First-principles data

r2SCAN+U shifted to the HSE06 gap run on Mn1 O6 Ta1 Ti1 (P4₂nm) finished: theoretical onset energy in excess of the band gap E_g = 0.09 eV, threshold energy for direct absorption of 10 per micrometer = 3.92 eV, α_direct at λ = 589 nm = 0.00 per μm, ideal solar conversion efficiency of a 0.5 micron thick PV cell without phonon-assisted absorption = 5.0 %